r²SCAN run on LiBH2 (Cm, No. 8) finished: electron band mass = 0.52 m_0
r²SCAN run on SrLa2ZrO6 (R3, No. 146) finished: electron band mass = 0.91 m_0
r²SCAN run on Na3Y3NpS8 (R-3m, No. 166) finished: electron band mass = 4.30 m_0
r2SCAN+rVV10 run on Rb2Li2P2S6 (C2/m, No. 12) finished: electron band mass = 0.66 m_0